DFT (PBE) predicts that W2In2BC (space group Amm2) has a mean density of states in a window of roughly ±0.2 eV centred on E_F of 0.467 states/eV per atom.
DFT (PBEsol) predicts that ordered Sc0.75Ga0.25N (space group R-3m, #166) (-1.2% biaxial strain in the (0001) plane) has a calculated smallest valence-to-conduction band gap at the same k-point of 1.373 eV.
DFT (PBEsol) gives ordered CrS0.5Se0.5 (space group P3m1, #156) (on the lattice of Mn2SSe) an average nearest-neighbor distance of 2.421 Å and an average Cr-site bond length (4 nearest neighbors) of 2.464 Å.
revTPSS gives ordered Sn0.2Ge0.8Se0.2Te0.8 (space group Cm, #8) an E_f of -0.2 eV/atom.
DFT (LDA) gives ZnAg3 (space group Pm-3m) a mean density of states in a window of roughly ±0.2 eV centred on E_F of 0.253 states/eV per atom and a mean Fermi speed of 12.18 10⁵ m/s.
SevenNet-0+D3(BJ) (machine-learned potential) predicts that As5P3O12 (space group P1, #1) (remark: doubtful: it relaxed to a cell whose proportions differ from the given one's by over 8%) has a G_H of 7.72 GPa, a Young's modulus E in the Hill approximation of 19.53 GPa and a Poisson's ratio from the Hill-averaged bulk and shear moduli of 0.265.
DFT (PBE) gives HfZr3O8 (space group P-4m2) (+4.5% shear strain between [001] and [110]) an E_strain of 0.619 meV per atom and a shear stress component of 0.561 GPa.
DFT (PBE) gives W2MoO9 (space group Cmmm, #65) (+3.38% shear strain between [010] and [100]) an E_strain of 7.486 meV per atom and a shear stress component of 4.617 GPa.
MS2 predicts that a sheet of ordered GaSe0.5S0.5 (remark: doubtful) has a conduction band minimum below the vacuum level of 3.5 eV.
PET-OMat-S (machine-learned potential) predicts that a sheet of ScSbSe2Te (remark: without LO-TO splitting) has a maximum zone-center phonon frequency (no LO-TO splitting) of 251 cm^-1.
PET-OMat-S (machine-learned potential) gives ZnHgSTe (space group P3m1) an elastic modulus C44 of 13.55 GPa, a Poisson's ratio from the Hill-averaged bulk and shear moduli of 0.331, a longitudinal sound speed in the polycrystalline material of 3.286 km s⁻¹, a polycrystalline transverse sound velocity of 1.651 km s⁻¹ and a Debye temperature from elastic constants of 181.1 K.
LAK predicts that Si5Ge4Sn (space group R3m) (at 1 GPa) has a volume per atom of 23 Å^3/atom.